[r2SCAN+D3(BJ)] C3IN in P2_1/m, at 3 GPa (remark: doubtful): hole effective mass (harmonic mean over directions) = 2.136 m_e
[PBEsol] Al7As4Sb3 in R3, +2.4% [0001] uniaxial strain: hole effective mass (harmonic mean over directions) = 0.202 m_e, strain energy per atom = 4.807 meV/atom, uniaxial stress (tension positive) = 2.556 GPa
[rev-vdW-DF2] WOBr4 in I4: hole effective mass (harmonic mean over directions) = 0.672 m_e
[rev-vdW-DF2] Hf2TeSH2Br2 in Pm: hole effective mass (harmonic mean over directions) = 0.655 m_e, median optical transition energy = 4.809 eV
[r2SCAN] R-niobium(V) oxide, +1.5% equibiaxial strain in (100): hole effective mass (harmonic mean over directions) = 1.987 m_e
[rVV10] C6H2B2Cl2Se4 in P-1 (remark: doubtful): hole effective mass (harmonic mean over directions) = 2.799 m_e
[r2SCAN] Rb4BeAsP in R3m, at the lattice parameters of Cs4BeAsP: hole effective mass (harmonic mean over directions) = 2.326 m_e
[r2SCAN+D4] C6Br8O4 in P-1, at 3 GPa: hole effective mass (harmonic mean over directions) = 2.060 m_e
[TASK] SrHfGe2O6 in F-43m, on the lattice of SrHfPb2O6 (remark: doubtful): hole effective mass (harmonic mean over directions) = 1.496 m_e
[r2SCAN] GaAl6BN8 in P3m1, at the lattice parameters of InAl6BN8: hole effective mass (harmonic mean over directions) = 0.729 m_e
[PBEsol] spinel ZnGa2O4 in Fd-3m: hole effective mass (harmonic mean over directions) = 1.620 m_e
[r2SCAN+D4] CO2 in Pbcn, at 2 GPa (remark: doubtful): hole effective mass (harmonic mean over directions) = 2.700 m_e
[rVV10] C5FeO5 in C2/c, -1% equibiaxial strain in (001) (remark: doubtful): hole effective mass (harmonic mean over directions) = 5.723 m_e
[LDA] LiP3O8 in C2/m: hole effective mass (harmonic mean over directions) = 1.673 m_e
[r2SCAN] nickel selenite in Pnma, -4.5% biaxial strain in (001), no Poisson relaxation (remark: not the ground state; doubtful): hole effective mass (harmonic mean over directions) = 1.982 m_e
[r2SCAN] InAlO3 in R3c: hole effective mass (harmonic mean over directions) = 2.754 m_e
[rMS-RPBEl] Na2MgH4 in I4/mmm (remark: doubtful): hole effective mass (harmonic mean over directions) = 1.075 m_e
[r2SCAN] Cd3Zn4SSe6 in Cm, +0.75% uniaxial strain along [010]: hole effective mass (harmonic mean over directions) = 0.299 m_e, strain energy per atom = 0.229 meV/atom, uniaxial stress (tension positive) = 0.479 GPa
[LDA] K2NaP in P6_3/mmc: hole effective mass (harmonic mean over directions) = 0.921 m_e
[HSE06] KF5 in I4_1/amd (remark: doubtful): hole effective mass (harmonic mean over directions) = 0.470 m_e
[vdW-DF-C09] Ag5Se2Cl in C2/m, +2.4% biaxial strain in (001), no Poisson relaxation: hole effective mass (harmonic mean over directions) = 0.750 m_e
[LDA] ZnAs2Te in R3m, +1% biaxial strain in (0001), no Poisson relaxation: hole effective mass (harmonic mean over directions) = 0.236 m_e, strain energy per atom = 2.031 meV/atom, average of the two in-plane principal stresses (tension taken as positive) = 1.294 GPa
[LDA] In2SnF4 in I4/mmm (remark: doubtful: the gap is so narrow that the bands may be inverted): hole effective mass (harmonic mean over directions) = 1.105 m_e
[rev-vdW-DF2] In2SeS in P21/m: hole effective mass (harmonic mean over directions) = 0.139 m_e, isotropic shear modulus μ (Hill approximation) = 13.87 GPa, VRH-averaged elastic modulus E = 35.45 GPa, Hill-averaged Poisson ratio = 0.278